Computed values

[PBEsol ΔSCF on r2SCAN geometries] elemental silicon-I, complex formed by a substitutional Sn impurity and a substitutional N impurity, charge -1, atom: Sn with 3 Si at 2.55 to 2.56 Å and 1 N at 2.98 Å, part of the defect (remark: such values missed their lab check, which had only other elements; one k-point can split like atoms by about 0.3 eV): Sn 3d XPS chemical shift vs. Sn on the Si site (q = 0) = -0.86 eV
[PBEsol ΔSCF on r2SCAN geometries] rutile tin(IV) oxide (P4_2/mnm), In substituting for Sn, charge -1, atom: Sn with 6 O at 2.03 to 2.08 Å, 3.2 Å from the defect (remark: such values missed their lab check, which had only other elements): binding-energy shift of the Sn 3d photoemission peak from its position in the defect-free material = -0.48 eV
[r2SCAN ΔSCF] alpha-quartz silicon(IV) oxide (P3_221), complex formed by an O vacancy and Sn substituting for Si, charge +2, atom: Sn with 5 O at 1.88 to 2.44 Å, part of the defect (remark: such values missed their lab check, which had only other elements; an unsure alignment): Sn 3d XPS chemical shift vs. Sn on the Si site (q = 0) = 2.09 eV, initial-state term of ΔEB(Sn 3d) (reference: Sn on the Si site, defect charge 0) = 2.29 eV
[HSE06 ΔSCF on r2SCAN geometries] wurtzite zinc monoxide (P6_3mc), complex formed by Sn substituting for Zn and Si substituting for Zn, charge +2, atom: Sn with 4 O at 2.10 to 2.58 Å, part of the defect (remark: such values missed their lab check, which had only other elements): Sn 3d XPS chemical shift vs. Sn on the Zn site (q = +2) = -1.70 eV
[HSE06 ΔSCF on r2SCAN geometries] indium gallium zinc oxide (InGaZnO4) (P2/m), complex formed by a Zn vacancy and Sn substituting for In, Ga and Zn ordered in rows, charge -1, on the In site with 6 O at 2.17 to 2.23 Å, atom: Sn with 6 O at 2.02 to 2.16 Å, part of the defect (remark: such values missed their lab check, which had only other elements): Sn 3d XPS chemical shift vs. Sn on the Ga site (q = +1) = -0.99 eV
[PBEsol ΔSCF on r2SCAN geometries] beta-gallia (C2/m), complex formed by interstitial O and Sn substituting for Ga, charge -1, on the O site with 3 Ga at 1.84 to 1.94 Å and the Ga site with 6 O at 1.94 to 2.07 Å, atom: Sn with 7 O at 2.06 to 2.21 Å, part of the defect (remark: such values missed their lab check, which had only other elements): Sn 3d XPS chemical shift vs. Sn on the Ga site (q = +1) = -0.95 eV
[PBEsol ΔSCF on r2SCAN geometries] monoclinic HfO2 (P21/c), Sn on Hf's site next to a vacancy of O, charge 0, on the O site with 3 Hf at 2.04 to 2.14 Å, atom: Sn with 5 O at 2.12 to 2.38 Å, part of the defect (remark: such values missed their lab check, which had only other elements): Sn 3d XPS chemical shift vs. Sn on the Hf site (q = 0) = -0.68 eV
[r2SCAN ΔSCF] cubic indium sesquioxide, complex formed by an In vacancy and Sn substituting for In, charge -2, on the In site with 6 O at 2.18 Å and the In site with 6 O at 2.13 to 2.23 Å, atom: Sn with 6 O at 2.01 to 2.20 Å, part of the defect (remark: such values missed their lab check, which had only other elements): Sn 3d XPS chemical shift vs. Sn on the In site (q = +1) = -1.15 eV, initial-state term of ΔEB(Sn 3d) (reference: Sn on the In site, defect charge +1) = -1.14 eV, final-state contribution to the Sn 3d core-level shift relative to Sn on the In site in charge state +1 = -0.01 eV
[HSE06 ΔSCF] amorphous SiO2 on rutile SnO2(101), Sn atom (bonded to 6 O at 2.05 to 2.08 Å; 6.5 Å into the rutile SnO2 from the interface) in a stack (remark: atoms' shifts narrowly missed their lab check; one small model of the interface): core-level Sn 3d binding-energy shift (relative to the mean line inside the rutile SnO2) = 0.00 eV